Computed values

Task: estimate the DD-PBE0 on HSE06 geometries result for a $\mathrm{C_{Si}}$-$\mathrm{V_{O}}$ pair in low quartz (SiO$_{2}$) (charge -1, spin 1/2, about C1 symmetry, nucleus: O with 2 Si at 1.60 to 1.62 Å, 2.81 Å from the atom with the most spin).
Answer: a$_{iso}$(¹⁷O) -10.9 MHz, anisotropic ¹⁷O hyperfine coupling constant b (A∥ = a + 2b) -3.02 MHz, nuclear quadrupole coupling constant of ¹⁷O -5.13 MHz and net spin within the atom's Voronoi cell 0.019 electrons